First-principles data

* monoclinic HfO2 (P21/c), Al on Hf's site, net spin 1 μB at charge 0 and 0 μB at charge -1: DD-r2SCAN (remark: the same atoms are lower as another defect) charge-state transition level (0/-) referenced to the VBM 1.38 eV, charge-state transition level (0/-) under the CBM 5.20 eV